Calculated properties

Within r²SCAN+U, Mn(SeO3)2 (P21/c) is found to have a hole effective mass at 5 degrees from the direction perpendicular to the bc plane of 2.1 m0, a hole effective mass along [010] of 4.7 m0 and a hole effective mass at 5 degrees from the crystallographic c direction of 4.9 m0.

Rb5O2F (Cmcm, orthorhombic) was studied in r²SCAN+rVV10, where its mh* (∥ a) equals 3.2 m0, its hole effective mass along [010] equals 45 m0 and its hole effective mass along the c axis equals 49 m0.

C9H11O3N (P1, triclinic) was studied in r²SCAN+rVV10, where its effective hole mass along a direction 3 degrees from the crystallographic b axis equals 5.2 m0 and its effective mass of holes at 15° to the ab-plane normal equals 43 m0.

Within r²SCAN, zinc titanium nitride (P3m1, trigonal) is found to have an ab-plane hole mass of 0.38 m0 and a hole effective mass along the c axis of 1.9 m0.

Within r²SCAN+U+rVV10, MnCeBr6 (P-31m, trigonal) is found to have an ab-plane hole mass of 3.4 m0 and a hole effective mass along the c axis of 3.6 m0.

VTaK2O6 (P4mm, tetragonal) was studied in r²SCAN, where its ab-plane hole mass equals 1.1 m0.

PdAg2K3F9 (P-3m1, trigonal) was studied in r²SCAN, where its ab-plane hole mass equals 0.66 m0 and its hole effective mass along the c axis equals 0.40 m0.

RhInO3 perovskite was studied in r²SCAN, where its mh* (∥ a) equals 2.1 m0, its hole effective mass along the c axis equals 2.1 m0 and its hole effective mass along [010] equals 3.0 m0.

Within r²SCAN+U, cobaltous oxide (R-3m, rhombohedral) is found to have an ab-plane hole mass of 2.9 m0 and a hole effective mass along the c axis of 3.0 m0.

Pt2CuNa2O6 (C2/m, monoclinic) was studied in r²SCAN, where its hole effective mass along [010] equals 14 m0, its valence-band hole effective mass at an angle of 15° to a equals 43 m0 and its effective mass of holes at 15° to the ab-plane normal equals 50 m0.

ZnSc2GeO6 (R3) was studied in r²SCAN, where its ab-plane hole mass equals 2.4 m0 and its hole effective mass along the c axis equals 2.1 m0.

C5H3N3OS (C2/c, monoclinic) was studied in r²SCAN+rVV10, where its effective mass of holes at 3° to the ab-plane normal equals 1.2 m0, its valence-band hole effective mass at an angle of 3° to a equals 2.1 m0 and its hole effective mass along [010] equals 7.9 m0.